Simulation summary

PbYCuSe2S (Cmcm) | r2SCAN shifted to the HSE06 gap | calculated excess of the optical onset over the energy gap: 0.18 eV | threshold energy for direct absorption of 10 per micrometer: 2.96 eV | direct absorption coefficient at 589 nm: 0.00 per μm | maximum theoretical PV efficiency for a 0.5-micrometer-thick absorber (direct absorption only): 11.0 %
Al1 Fe6 Hf5 (Immm, #71) | r²SCAN | average Bader charge of Hf: 1.34 e | average Bader charge of Fe: -1.32 e | average Bader charge of Al: 1.24 e
La2Ga2Ge (C2/m) | r²SCAN | N_5d(E_F) of La in states/(eV·La atom): 0.85 | N_4f(E_F) of La in states/(eV·La atom): 0.072 | N_4s(E_F) of Ga in states/(eV·Ga atom): 0.022 | N_4p(E_F) of Ga in states/(eV·Ga atom): 0.29 | N_4s(E_F) of Ge in states/(eV·Ge atom): 0.034 | N_4p(E_F) of Ge in states/(eV·Ge atom): 0.12
Pb2(AsF6)(HF2)F2 (P-1) | r2SCAN + spin-orbit coupling | r2SCAN E_g w/ SOC: 5.09 eV
Li2SrCoO4 (I-42m) | r2SCAN+U | Curie temperature T_C: 112 K | T_MFA: 145 K | Curie–Weiss θ: 145 K | spin-wave bandwidth: 29 meV | D_sw: 61 meV Å² | exchange constant A: 1.3 pJ/m
Ge1 Ni1 Yb1 (Pnma, #62) | r²SCAN | 5d orbital population per Yb atom (occupied states): 2.1 | band center ε_5d − E_F of occupied Yb states: -3.56 eV | 4f orbital population per Yb atom (occupied states): 13.6 | band center ε_4f − E_F of occupied Yb states: -0.36 eV | 3d orbital population per Ni atom (occupied states): 8.8 | band center ε_3d − E_F of occupied Ni states: -1.84 eV
Fe1 Pd2 Pt1 (P4/mmm, #123) | r²SCAN | bandwidth of hyperbolic dispersion: 0.00 eV | average interband contribution to Im(ε) in the 800–2500 nm range: 43
Y5Ru (C2/m) | r²SCAN (remark: metallic, and in good metals electrons carry most of the heat) | ratio of bulk to shear moduli (K/G): 1.76 | longitudinal elastic wave velocity (v_l): 4.03 km/s | transverse speed of sound: 2.29 km/s | average acoustic velocity: 2.55 km/s | T_D: 247 K | amorphous limit of the lattice thermal conductivity: 0.51 W m-1 K-1